DFT results

Crystal  Space group  System  Theory  Remark  Result
MgCdZn2S4  Amm2  -  HSE06  -  calculated direct band gap 3.036 eV
orthorhombic V-Ni-Pt-Pd compound V2NiPt2Pd  Pmm2  -  PBEsol  -  incompressibility 253 GPa
orthorhombic ordered Mg0.2Cd0.8S0.4Se0.6  Imm2  +1.5% equibiaxial strain in (001)  PET-OMat-S (machine-learned potential)  -  strain energy per atom 1.740 meV per atom; avg. in-plane stress (+ = tension) 0.661 GPa
monoclinic ordered Ga0.4Al0.6Sb  Cm  -  r²SCAN  -  lowest zone-center optical phonon frequency (negative if imaginary) 55.91 cm-1
LiAlS2  I-42d  -  HSE06  -  average volume per atom 20 Å³/atom
monoclinic ordered Mg0.5Cd0.5Se  Cm  -  optB88-vdW  doubtful: it includes the strain energy of another functional's geometry  energy of mixing ΔE_mix (reference states: CdSe and MgSe, both in space group P63mc) 2.556 meV per atom
AgInGa4S4Se4  P-42m  -  PBEsol  -  single-crystal elastic constant C33 46.58 GPa; single-crystal elastic constant C44 19.33 GPa; maximum zone-centre phonon frequency ω_max of the modelled cell 337.7 cm-1; energy of mixing ΔE_mix (reference states: AgIn5S4Se4 and AgGa5S4Se4, both in space group P-42m) 7.691 meV per atom; ν_H 0.297; aggregate compressional wave velocity V_P 3.659 km s⁻¹
rhombohedral francium rubidium silver phosphide (FrRb2Ag3P2)  R-3m  -  r²SCAN  -  low-frequency dielectric constant 11
trigonal ordered Sn0.5Ge0.5  P3m1  under 4.5 GPa pressure  HSE06  -  average volume per atom 27 Å³/atom
trigonal TiSeTe  P-3m1  same cell size and shape as HfSeTe  HISS  doubtful  density of states within about 0.2 eV of the Fermi energy 0.247 states/eV per atom
Al3GaSb4  P-43m  -  PET-OMat-S (machine-learned potential)  -  average volume per atom 30 Å³/atom
monoclinic CuAs3O8  C2/m  -  r²SCAN  doubtful: two programs disagree under PBEsol  unit cell dimension b 5.256 Å; c 7.551 Å; average nearest-neighbor distance 1.711 Å